Simulation summary

Crystal; Symmetry; Method; Volume [Å³/atom]
trigonal Ga3Rh2; No. 164; PBE; 15.9
tetragonal HfZnRb2O4; No. 82; r2SCAN; 18.3
tetragonal Ba5Ge3H; No. 140; r2SCAN+rVV10; 32.8
orthorhombic ZnNa2S2; No. 72; r2SCAN+rVV10; 20.4